First-principles data

HSE run on CuIn in P6₃/mmc, -3% uniaxial strain along [1-100] (remark: doubtful: the k-mesh, or the interpolation on it, may be too coarse) finished: strain energy = 2.969 meV atom⁻¹, axial stress under uniaxial loading (tensile positive) = -0.172 GPa